DFT results

Y2Co5P2 (space group P4/mmm), +3% biaxial strain in (001), no Poisson relaxation
functional: HSE06 hybrid DFT
calculated band gap E_g: 0.0 eV

LiAgSO4 (space group I-4)
functional: B1WC
atomic volume: 14 Å³ per atom

Pd3Cu2 (space group R-3m)
functional: SevenNet-l3i5 (machine-learned potential)
atomic volume: 14 Å³ per atom

ReFeGe (space group P63/mmc)
functional: MACE-MPA-0 (machine-learned potential)
elastic stiffness c44: 19.96 GPa
Voigt-Reuss-Hill Poisson ratio ν_VRH: 0.420
v_L (polycrystal): 4.879 km/s
v_t (polycrystal): 1.808 km/s
θ_D from elastic constants: 257.5 K

AuGaS2 (space group I-42d)
functional: HSE06 hybrid DFT
remark: doubtful: two programs disagree under PBEsol
atomic volume: 21 Å³ per atom

Hf2NbSi2Ge (space group Cmmm)
functional: HSE06 hybrid DFT
remark: without LO-TO splitting
highest Γ-point phonon frequency: 361 cm-1

spinel zinc gallate (space group Fd-3m), biaxial ε_∥ = +1%, (001) plane
functional: M08-HX
calculated band gap E_g: 7.9 eV

cubic indium nitride, 10 GPa
functional: B3LYP
calculated band gap E_g: 1.1 eV
experiment: InN (zincblende, F-43m) at ambient pressure: band gap = 0.61 eV (direct)

Cd2ZnSe2Te (space group P3m1)
functional: r2SCAN meta-GGA
directionally averaged hole effective mass (harmonic mean): 0.236 m_e
median of the optical transition energies: 5.129 eV

BeAs2 (space group C2/c), +1.6% biaxial strain in the (001) plane
functional: DFT (PBEsol)
E_strain: 3.932 meV per atom
⟨σ_∥⟩ (tension positive): 2.072 GPa

ZrPd6Ga (space group Amm2)
functional: r2SCAN meta-GGA
atomic volume: 15 Å³ per atom

Cd2SnCuS4 (space group Imm2)
functional: PBEsol+DMFT
maximum PM-phase persistent d-shell moment: 0.009 μ_B
max. d-shell μ_inst: 0.316 μ_B
m*/m_band: 1.001